Calculated properties

Within r2SCAN, BaCa2Sb2 (space group P-3m1, trigonal) is found to have a bulk modulus of 32 GPa.
V3Pd (space group Cmmm, orthorhombic) was studied in PBEsol, where its polycrystalline Poisson's ratio ν (Hill average) equals 0.387, its polycrystalline longitudinal elastic wave velocity v_l equals 5.850 km s⁻¹, its isotropic aggregate V_S equals 2.508 km s⁻¹ and its Debye temperature Θ_D from the average sound velocity equals 355.8 K.
Within LDA, delafossite copper gallium oxide (space group R-3m, rhombohedral) is found to have a wavenumber of the lowest-lying optical phonon at the Brillouin zone centre (negative if imaginary) of 131.7 1/cm.
MgSc2Hf (space group P4/mmm) was studied in HSE06, where its computed band-gap energy equals 0.00 eV.
ScAgCuAl (space group F-43m) was studied in r2SCAN, where its a-axis lattice constant equals 6.375 angstrom, its crystal density equals 6.240 g cm⁻³ and its ⟨d_NN⟩ equals 2.760 angstrom.
YNi3Zn2 (space group Cmmm, orthorhombic) was studied in PBEsol, where its polycrystalline longitudinal elastic wave velocity v_l equals 5.311 km s⁻¹, its isotropic aggregate V_S equals 2.816 km s⁻¹ and its Debye temperature Θ_D from the average sound velocity equals 387.8 K.
Within PBEsol+DMFT, rhombohedral perovskite LaCuO3 (+2.4% uniaxial strain along [0001], other dimensions held) is found to have a largest long-lived d-shell local moment in the paramagnetic state of 0.109 μB, a max. d-shell μ_inst of 0.940 μB and a ratio of the quasiparticle effective mass to the band mass of 1.326.
CdIn2GeSb2As2 (space group Fmm2, orthorhombic) was studied in PET-OMat-S+D3(BJ) (machine-learned potential), where its ΔE_f equals -0.01 eV/atom.